{"formula": "AuAl2", "sg": "Fm-3m", "case": "Sb migration by the vacancy mechanism, on Al's site, paired with a vacancy of Al", "xc": "optB86b-vdW on r²SCAN geometries", "remark": "not checked against measurements", "solute–vacancy binding enthalpy at 0 K (positive when the pair is bound) [eV]": 0.55}
{"formula": "RuTi", "sg": "Pm-3m, No. 221", "case": "vacancy-assisted Na migration, on Ti's site, paired with a vacancy of Ti", "xc": "optB86b-vdW on r²SCAN geometries", "remark": "not checked against measurements; may not be converged with the cell's size", "solute–vacancy binding enthalpy at 0 K (positive when the pair is bound) [eV]": -0.49}
{"formula": "titanium diboride", "sg": "P6/mmm, No. 191", "case": "vacancy-assisted Rh migration, on Ti's site, paired with a vacancy of Ti", "xc": "optB86b-vdW on r²SCAN geometries", "remark": "not checked against measurements; may not be converged with the cell's size", "solute–vacancy binding enthalpy at 0 K (positive when the pair is bound) [eV]": 0.63}
{"formula": "TiTaN2", "sg": "I41/amd, No. 141", "case": "vacancy-assisted diffusion of substitutional Mn on N sites, an ordered alloy", "xc": "optB86b-vdW on r²SCAN geometries", "remark": "not checked against measurements", "solute–vacancy binding enthalpy at 0 K (positive when the pair is bound) [eV]": 0.42}
{"formula": "dititanium nitride", "sg": "P42/mnm, No. 136", "case": "vacancy-assisted La migration, on Ti's site, paired with a vacancy of Ti", "xc": "r²SCAN", "remark": "not checked against measurements; the host rearranges differently round the pair and the lone vacancy", "solute–vacancy binding enthalpy at 0 K (positive when the pair is bound) [eV]": 1.88}
{"formula": "Ta2N", "sg": "P-31m", "case": "Cr migration by the vacancy mechanism, on Ta's site, paired with a vacancy of Ta", "xc": "PBEsol on r²SCAN geometries", "remark": "not checked against measurements", "solute–vacancy binding enthalpy at 0 K (positive when the pair is bound) [eV]": 0.37}
{"formula": "ruthenium monosilicide", "sg": "Pm-3m, No. 221", "case": "vacancy-assisted Pd migration, on Ru's site, paired with a vacancy of Ru", "xc": "PBEsol on r²SCAN geometries", "remark": "not checked against measurements; may not be converged with the cell's size", "solute–vacancy binding enthalpy at 0 K (positive when the pair is bound) [eV]": 0.35}
{"formula": "tungsten carbide", "sg": "P-6m2, No. 187", "case": "vacancy-assisted Sc migration, on W's site, paired with a vacancy of W", "xc": "PBEsol on r²SCAN geometries", "remark": "not checked against measurements; may not be converged with the cell's size", "solute–vacancy binding enthalpy at 0 K (positive when the pair is bound) [eV]": 0.67}